Computed values

RbK2H2F in I4/mmm by r2SCAN → mean electron effective mass 0.83 electron masses
K2H2SSe in P-1 by MS-B86bl → mean electron effective mass 0.43 electron masses
Li2AgAsS4 in #121 by r2SCAN → mean electron effective mass 0.62 electron masses
SrCaAg2O4 in #2 by rSCAN → mean electron effective mass 0.36 electron masses
Cs3KSc4Te8 in #44 by BLYP (remark: doubtful) → mean electron effective mass 0.70 electron masses
Ga3Al2AsNP3 in #20 by PBEsol → mean electron effective mass 0.19 electron masses
sodium chromate(VI) in #121 by PBEsol → mean electron effective mass 3.01 electron masses
spinel magnesium scandium selenide in #227 by mBJ → mean electron effective mass 0.60 electron masses
Hf4TiSSe9 in #8 by r2SCAN+D3(BJ) (remark: doubtful) → mean electron effective mass 0.62 electron masses
Ag2CdP2S6 in #15 by HSE03 → mean electron effective mass 0.28 electron masses
Mg4SeO3 in #221 by r2SCAN → mean electron effective mass 0.29 electron masses
RuOsTe4 in #10 by r2SCAN+SOC → mean electron effective mass 0.72 electron masses
PbAl2TiO6 in #15 by r2SCAN → mean electron effective mass 1.96 electron masses
Al4Te4BrClI2 in #1 by LDA → mean electron effective mass 0.39 electron masses
SrBiO3 in #146 by EV93 → mean electron effective mass 2.43 electron masses
Ca3SnSe4 in Pm-3m by HSE06 → mean electron effective mass 0.07 electron masses